Calculated properties

When Ti64Ni (space group No. 187) (spin-unpolarized) is calculated with r²SCAN, the volume is 17.3 A^3/atom. When LiVP2Se6 (space group No. 5) is calculated with r2SCAN+rVV10, the mass per unit volume is 4.33 g/cm3, the energy above the convex hull of competing phases is -22 meV atom⁻¹ and the E_coh per atom is 3.58 eV/atom. We ran r2SCAN+rVV10 on Ta5S8 (space group No. 12) and found that its largest atom-resolved magnetic moment is 0.23 μ_B, its saturation magnetisation μ_0M_s is 0.00 T, its unsigned degree of spin polarisation at EF is 0.00 % and its energy of the lowest non-ferromagnetic order relative to the ferromagnetic state is -6 meV per magnetic atom. When Ba4Sn4O11 (space group Amm2) is calculated with r²SCAN, the net magnetization is 0.00 μB per atom. When D03 Fe3Co (space group No. 225) is calculated with r²SCAN, the mass per unit volume is 8.25 g/cm3, the energy above the convex hull of competing phases is 17 meV atom⁻¹, the E_coh per atom is 4.79 eV/atom and the total density of states (TDOS) at EF is 0.32 per eV per atom. When In2AlN3 (space group No. 36) is calculated with a fit to the RPA's screening (on r2SCAN's bands), the screening wave vector is 1.35 Å⁻¹. Experiment gives Ca3Al2O6 (cubic, Pa-3) a density of 3.04 g/cm³ (298 K). When Ca3Al2O6 (space group No. 166) is calculated with HSE, the calculated lowest direct bandgap is 4.77 eV, the mass per unit volume is 2.96 g/cm3 and the energy above the convex hull of competing phases is 89 meV atom⁻¹. We ran HSE06 with spin-orbit coupling where it matters, at 300 K on Ag3NSeO3 (space group No. 161) and found that its electron density-of-states effective mass (HSE06) is 0.45 m_0. We ran HSE on Ba3Ga3Ge2TaO14 (space group No. 150) and found that its net magnetization is 0.00 μB per atom. We ran r2SCANh on Lu7GaTa8O32 (space group No. 5) and found that its formation energy is -3.43 eV/atom. We ran HSE on Ag8Ta3Nb4SbO24 (space group No. 139) and found that its volume is 12.3 A^3/atom. We ran r²SCAN on the (112) facet of Ag6ZnGa (space group No. 123) (remark: on (112), next to Ag and Ga) and found that its r2SCAN E_act for O2_ads dissociation is 0.10 eV, its r2SCAN saddle-point energy for O2 dissociation is -0.867 eV and its dissociative chemisorption energy of O2 with fragments on neighbouring sites at the r²SCAN level is -2.99 eV. When OsSbTe (space group No. 14) (elements: metals) is calculated with r2SCAN+rVV10, the lowest energy change on exchanging the positions of two dissimilar atoms is 0.08 eV. As measured, BeO (P63mc) has a band gap of 10.6 eV and a density of 3.01 g/cm³ (theoretical density). When zinc-blende BeO is calculated with HSE, the calculated lowest direct bandgap is 9.60 eV, the mass per unit volume is 3.06 g/cm3 and the energy above the convex hull of competing phases is 8 meV atom⁻¹. When the (010) surface of Tl4As2S5 (space group Cm) is calculated with r2SCAN+rVV10 (remark: a learned potential puts a cut that couldn't be used 0.09 J/m² lower), the χ (semilocal DFT) is 3.97 eV and the ionization potential (semilocal DFT) is 5.17 eV. We ran r2SCAN+rVV10 on CuMg2InS4 (space group Pmn21) and found that its shear modulus is 22 GPa and its modulus of elasticity in tension is 60 GPa.